According to mBEEF, Ta substituting for In in chalcopyrite AgInS2 (I-42d) (1 in 8) (remark: doubtful: the moment doesn't fit the electron count, so bands are partly filled on this k-mesh) has a M_tot per cell of 1.778 μB and a max. atomic spin moment ms of 1.051 μB.
At the DFT-HSE06 level, W(Ta) in Rh1 Ta2 V1 (P4₂/mmc) (1 out of 16) shows a substitutional energy of 0.56 eV.